Simulation summary

rev-vdW-DF2 run on the reaction MoO2(acac)2* → MoO2(acac)* + acac* on Mo(110) precovered with 9.1 CO per nm², 1.75 nm² cell, acac: acetylacetonate (remark: DFT didn't follow the whole path) finished: d_TS(Mo-O), breaking bond = 2.13 Å, absolute value of the transition-state imaginary frequency, frozen slab = 89 cm-1, transition-state net Bader charge of the adsorbate = -1.69 e, zero-point energy correction to the forward activation energy = -0.10 eV